First-principles data

CoSi2 [Fm-3m], Y dissolved, rich limits set by the pure elements or spontaneous vacancies, ignoring other compounds; r2SCAN (remark: this method missed its lab check; this route is in doubt); equilibrium activation energy of diffusion by Co vacancies, from its most stable site (Co-rich): 5.60 eV; equilibrium activation energy of diffusion by Co vacancies, from its most stable site (Si-rich): 2.52 eV